First-principles data

rhombohedral AgTi4S8 (R-3m, No. 166) | r²SCAN | mean Bader charge (Ag) 0.59 e | mean Bader charge (Ti) 1.83 e | mean Bader charge (S) -0.99 e
TaV4Ru5 (P4/mmm) | r²SCAN | nearest neighbours (V–Ru) 2.49 Å | nearest neighbours (Ta–Ru) 2.88 Å
IrF4 (Cmce) | r2SCAN+rVV10 shifted to the HSE06 gap | calculated onset above band gap 0.11 eV | onset of direct absorption at 10 per μm 1.97 eV | direct absorption at 589 nm 26 per μm | efficiency of an ideal solar cell 0.5 μm thick by direct absorption 23.4 %
MnFe6P4 (P-6m2) | r²SCAN | absorption of a small sphere in water (400 to 700 nm) 15 μm²/μm³ | absorption of a small sphere in water (700 to 1350 nm) 4.6 μm²/μm³
Ca2MgIrO6 (P21/c) | r²SCAN | bulk modulus 148 GPa
monoclinic PbTeF6 (P2_1/c, No. 14) | r²SCAN | hole mass (at 4° from the normal to the ab plane) 1.9 m_e | hole mass (along b) 2.2 m_e | hole mass (at 4° from a) 4.5 m_e
triclinic K4SnSiSe6 (P1, No. 1) | r2SCAN+rVV10 | hole mass (at 9° from [11−1]) 2.2 m_e | hole mass (at 18° from [1−11]) 5.5 m_e | hole mass (at 16° from [011]) 9.1 m_e
K3YI6 (R-3) | r2SCAN+rVV10 | nearest neighbours (Y–I) 3.02 Å | nearest neighbours (K–I) 3.43 Å
triclinic LiCe2I6 (P-1, No. 2) | r2SCAN+rVV10 | formation energy -1.5 eV per atom
hexagonal TiPtSi (P-62m, No. 189) | r²SCAN | magnetic moment 0.0 μB per atom
InTeSe3 (P21/m) | r2SCAN+rVV10 | states at the Fermi level per eV per atom of its element (In 5s) 0.001 | states at the Fermi level per eV per atom of its element (In 5p) 0.010 | states at the Fermi level per eV per atom of its element (Te 5s) 0.001 | states at the Fermi level per eV per atom of its element (Te 5p) 0.24 | states at the Fermi level per eV per atom of its element (Se 4p) 0.082
monoclinic CrSnS3 (P2_1/m, No. 11) | HSE06 | calculated band gap 0.1 eV
orthorhombic Nb2CoB2 (Immm, No. 71) | r²SCAN | elastic constant (C44) 208 GPa | elastic constant (C55) 211 GPa | elastic constant (C66) 182 GPa
Ca2Pt4ZnGa3 (P-4m2) | r²SCAN | unscreened plasma energy of free electrons 4.31 eV | least unscreened plasma energy over polarisations 4.10 eV | lowest plasmon 13.69 eV | plasmonic quality −ε1/ε2 at 633 nm 0.67 | sunlight absorbed by an opaque piece 34 % | daylight through a 10 nm film 30 %
tetragonal Cs2EuBr2Cl2 (I4/mmm, No. 139) | r2SCAN+rVV10 | quadrupole coupling size (Eu) 60.6 MHz | highest NQR line (Eu) 18.2 MHz | field gradient Vzz (Br) 1.55 ×10²¹ V/m² | field gradient's asymmetry (Br) 0.00 | quadrupole coupling size (Br) 11.6 MHz | highest NQR line (Br) 5.80 MHz
monoclinic CuFeIrO6 (C2/c, No. 15) | r2SCAN+U | nearest neighbours (Fe–O) 1.88 Å | nearest neighbours (Ir–O) 1.91 Å | nearest neighbours (Cu–O) 1.94 Å
orthorhombic Pd5Cu3 (Fmmm, No. 69) | r²SCAN | absorption of a small sphere in water (400 to 700 nm) 19 μm²/μm³ | absorption of a small sphere in water (700 to 1350 nm) 3.9 μm²/μm³
orthorhombic Y3Zn2Si3 (Cmcm, No. 63) | r²SCAN | states at the Fermi level per eV per atom of its element (Y 4d) 0.89 | states at the Fermi level per eV per atom of its element (Zn 3d) 0.019 | states at the Fermi level per eV per atom of its element (Si 3p) 0.17
monoclinic MnCrCl6 (C2, No. 5) | r2SCAN+U+rVV10 | magnetic moment 0.0 μB per atom
trigonal Sc2Pd4GaAl (P-3m1, No. 164) | r²SCAN | permittivity at 633 nm (ε1) -1.5 | permittivity at 633 nm (ε2) 7.6
orthorhombic Sc3Pd2Ga9 (Immm, No. 71) | r²SCAN | electrons per atom (filled shells, Ga 4p) 2.3 | band centre from the Fermi level (filled shells, Ga 4p) -4.21 eV
monoclinic C2H4ClF6OSb (P2_1/c, No. 14) | r2SCAN+rVV10 | electrons per atom (filled shells, F 2p) 5.6 | band centre from the valence band top (filled shells, F 2p) -1.91 eV
rhombohedral Rb3CaCe3Se8 (R-3m, No. 166) | r2SCAN+rVV10 | site moments (Ce) 0.42 μB
SrZnAsF (P4/nmm) | GW (G₀W₀@r2SCAN) | quasiparticle weight at valence top 0.78 | quasiparticle weight at conduction bottom 0.80 | calculated band gap with spin-orbit coupling 1.76 eV | calculated least direct gap with spin-orbit coupling 1.76 eV